DFT results

the reactant complex of the gas-phase reaction Ti(N(CH3)2)4 + cyclo[NHSiH2NHSiH2] → Ti(NHSiH2NHSiH2N(CH3)2)(N(CH3)2)3, singlet; second reactant: a molecular model of a silazane ring of two Si; surface modeled: silicon nitride | PBE0-D3(BJ)//ωB97X-D3(BJ) (remark: not checked against measurements; a structure keeps a stray imaginary mode) | enthalpy relative to the separated reactants at 298 K: -37.8 kJ/mol
the reactant complex of the gas-phase abstraction AlH(CH3)2 + O → AlH(CH2)(CH3) + OH, triplet | PBE0-D3(BJ)//ωB97X-D3(BJ) (remark: not checked against measurements) | enthalpy relative to the separated reactants at 298 K: -163.4 kJ/mol